Simulation summary

Crystal, Space group, Case, Method, Density of states within about 0.4 eV of the Fermi level [states/eV per atom]
TaIrCoAl, P4mm, "neutral Al-on-Ta antisite, 32-atom cell", PBEsol, 0.631